Formula, Symmetry, Method, Remark, Direction-averaged hole mass m_h (harmonic mean) [m_e]
Ba2SrAs2, P-3m1, N12, doubtful: the gap is so narrow that the bands may be inverted, 0.211
NaAg2Cl3, I4/mmm, MS0, -, 0.773